formula, system, theory, remark, ¹⁷O quadrupolar coupling constant C_Q [MHz], quadrupolar asymmetry parameter ηQ
amorphous InGaZnO4 of low density (5.24 g/cm³), "O atom (of a hydroxyl; neighbours Ga at 1.85 Å (which has 4 O), In at 2.18 Å (5 O); H at 0.992 Å; 0.99 Å from the defect) at interstitial H (charge -1; as a hydroxyl; nearest metals Ga at 2.5 Å, In at 2.6 Å, Zn at 2.8 Å, In at 3.0 Å and In at 3.1 Å)", r2SCAN, "such values missed their lab check; a learned potential made the glass; metals trap two of the electrons, and in HSE06 such forms are almost never as stable as charge +1", 6.37, 0.55